First-principles data

At the r²SCAN level, LaAuGa<sub>4</sub> (space group P2<sub>1</sub>/m) shows a La 5d electron count per atom (filled states) of 2.3, a normalized first moment of the occupied La 5d projected density of states about E<sub>F</sub> of -2.88 eV, a La 4f electron count per atom (filled states) of 0.2, a normalized first moment of the occupied La 4f projected density of states about E<sub>F</sub> of -1.52 eV, an Au 5d electron count per atom (filled states) of 9.4 and a normalized first moment of the occupied Au 5d projected density of states about E<sub>F</sub> of -5.87 eV.

At the r²SCAN+rVV10 level, K<sub>2</sub>MgInCl<sub>6</sub> (space group R-3m) shows a K 3p electron count per atom (filled states) of 6.0, a centre of gravity of the occupied K 3p states with respect to the top of the valence band of -13.26 eV, an In 5s electron count per atom (filled states) of 1.4, a centre of gravity of the occupied In 5s states with respect to the top of the valence band of -3.19 eV, an In 5p electron count per atom (filled states) of 1.1 and a Cl 3p electron count per atom (filled states) of 5.7.

According to r²SCAN, LaCeBe26 (space group F432) has a Ce 4f electron count per atom (filled states) of 1.0 and a normalized first moment of the occupied Ce 4f projected density of states about E<sub>F</sub> of -0.37 eV.

According to r²SCAN, Ca2Rh2Sb (space group C2/c) has a Rh 4d electron count per atom (filled states) of 8.7, a normalized first moment of the occupied Rh 4d projected density of states about E<sub>F</sub> of -2.04 eV, a Sb 5s electron count per atom (filled states) of 1.7, a normalized first moment of the occupied Sb 5s projected density of states about E<sub>F</sub> of -10.07 eV, a Sb 5p electron count per atom (filled states) of 3.8 and a normalized first moment of the occupied Sb 5p projected density of states about E<sub>F</sub> of -3.69 eV.